{"compound": "Ga₃As₂Sb", "space_group": "#119", "method": "MACE-MPA-0 (machine-learned potential)", "formation enthalpy [eV/atom]": -0.27}